Mg4SeSTe2 in Pm by PBEsol => incompressibility 43 GPa
Ga5Sb4As in I-4 by PET-OMat-S+D3(BJ) (machine-learned potential) => incompressibility 53 GPa
trigonal NdMn₆Si₃Ge₃ in P3m1 by MACE-MPA-0 (machine-learned potential) => incompressibility 120 GPa
tetragonal RuNiSi₄ (ruthenium nickel silicide) in P4/mmm by PBE => incompressibility 156 GPa
monoclinic CuAl₄ intermetallic in C2/m by EAM (force field) => incompressibility 143 GPa
alpha-Al2O3 in R-3c by PBE => incompressibility 231 GPa [observed: bulk modulus = 251 GPa (corundum)]
monoclinic Fe₂GeS₂Se in Pc by MACE-MPA-0 (machine-learned potential) => incompressibility 110 GPa
tetragonal HfTiN₂ (hafnium titanium nitride) in P4/nmm by PET-OMAD-S (machine-learned potential) => incompressibility 247 GPa
CuAu-I-type Ga₂SbAs by MACE-MPA-0 (machine-learned potential) => incompressibility 51 GPa
rhombohedral SrZrO₂ (strontium zirconium oxide) in R3m by MACE-MPA-0 (machine-learned potential) => incompressibility 97 GPa
bcc tungsten by PET-MAD-S 1.6 (machine-learned potential) => incompressibility 234 GPa [observed: bulk modulus = 323.2 GPa (298 K, isothermal)]
orthorhombic Al₂In₂P₂AsSb in Pmm2 by PET-OMat-S (machine-learned potential) => incompressibility 58 GPa
rhombohedral ScInO₃ (scandium indium oxide) in R3c by PBE => incompressibility 161 GPa
triclinic Si₃GeN₄O₂ in P1 by PBE => incompressibility 117 GPa
In3Al2As2Sb3 in Imm2 by SevenNet-l3i5 (machine-learned potential) => incompressibility 46 GPa
rhombohedral TiNiSi₄ (titanium nickel silicide) in R3̄m by PET-OMat-S (machine-learned potential) => incompressibility 121 GPa
trigonal HfTa₂C₃ (hafnium tantalum carbide) in P3̄m1 by PBE => incompressibility 296 GPa
zinc-blende SiSn by LDA => incompressibility 64 GPa
cubic BiSb₃ (bismuth antimonide) in Fm3̄m by PBEsol => incompressibility 67 GPa
monoclinic InAlO₃ (indium aluminum oxide) in C2/m by LDA => incompressibility 180 GPa
3C-SiC in F-43m by vdW-DF-cx => incompressibility 217 GPa [observed: bulk modulus = 227 GPa (3C, Raman)]
monoclinic Sc₄O₃Se₂S in C2 by PBE => incompressibility 104 GPa
cubic Sc₆MgCdC₂ (scandium magnesium cadmium carbide) in Fm3̄m by PBEsol => incompressibility 94 GPa
rhombohedral Lu₃GaO₆ (lutetium gallium oxide) in R3̄ by PBEsol => incompressibility 168 GPa
orthorhombic Mn₃Au₃Sn₂ intermetallic in Amm2 by MACE-MPA-0 (machine-learned potential) => incompressibility 73 GPa
cubic Al₃InSb₄ (aluminum indium antimonide) in P4̄3m by PET-OMAD-S+D3(BJ) (machine-learned potential) => incompressibility 54 GPa
rhombohedral CdHg₃Zn₄Se₈ (cadmium mercury zinc selenide) in R3m by MACE-MPA-0 (machine-learned potential) => incompressibility 46 GPa
orthorhombic Ni₂AlAs (nickel aluminum arsenide) in Pmn2₁ by PET-OMat-S (machine-learned potential) => incompressibility 129 GPa
ScTi2N3 in Immm by PET-OMAD-S (machine-learned potential) => incompressibility 225 GPa
W2MoSi6 in Fmmm by PBE => incompressibility 214 GPa
monoclinic In₃GaTeSe₃ in Cm by PBE+D3(BJ) => incompressibility 27 GPa
monoclinic BiSbTe₃ in P2/m by PET-OMat-S+D3(BJ) (machine-learned potential) => incompressibility 36 GPa